Calculated properties

Formula & Symmetry & Theory & ΔE_mix vs. C2 In3Ga2N2Sb3 and C2 In3Ga2As2Sb3 [meV/atom] \\
\hline
In3Ga2AsNSb3 & P1 & DFT (PBEsol) & 1.578 \\